Calculated properties

crystal, space group, system, functional, remark, result
InYSn₂, No. 123, -, PET-MAD-S 1.6 (machine-learned potential), -, lowest ω_opt(Γ) (< 0 if imaginary) 52.64 cm-1
Rb4SeTe, P4/mmm, on the lattice of K4SeTe, evGW@r²SCAN, -, theoretical E_g^dir 4.224 eV
hexagonal close-packed titanium, -, uniaxial strain ∥ [112̄0]: +1%, MEAM (force field), without LO-TO splitting, highest Γ-point phonon frequency 256 cm-1
LiCd₂GaSe₄, No. 82, -, r²SCAN+rVV10, -, theoretical E_g^dir 1.719 eV